Computed values

| Compound | Case | Theory | Rh-I bond length in the first product (bond formed by the reaction) [angstrom] | Rh–I Mayer bond order in the first product (new bond) | Partial atomic charge (Hirshfeld) on Rh in product 1 [e] | H–C internuclear separation for the new bond in the second-listed product [angstrom] | Mayer bond order of the new H-C bond in the second product |
|---|---|---|---|---|---|---|---|
| gas-phase protolysis Rh(MeCp)(chd) + HI → Rh(chd)I + MeCpH | MeCpH: 1-methylcyclopentadiene, chd: 1,3-cyclohexadiene | ωB97X-D3(BJ) | 2.54 | 0.95 | 0.26 | 1.11 | 0.92 |